{"compound": "NbZn4", "space_group": "Imma", "method": "DFT-r2SCAN", "orbital-resolved DOS at E_F for Nb 4d (eV⁻¹ per Nb atom)": 1.31, "orbital-resolved DOS at E_F for Zn 3d (eV⁻¹ per Zn atom)": 0.013}
{"compound": "Ag2HgGeTe2Se2", "space_group": "Fmm2", "method": "r2SCAN+rVV10", "orbital-resolved DOS at E_F for Se 4p (eV⁻¹ per Se atom)": 0.005}